DFT results

With vdW-DF-C09, we obtain for a (10-11)-oriented surface of Ir<sub>4</sub>Rh (R-3m) (4.7 Å thick layer) (remark: doubtful: it includes the strain energy of another functional's geometry) a surface energy of 3.80 J/m2.

Calculations on a (110)-oriented surface of HgGeSe (Pmn2<sub>1</sub>) (6.6 Å thick layer) with PET-MAD-S 1.6+D3(BJ) (machine-learned potential) yield a surface energy of 0.36 J/m2.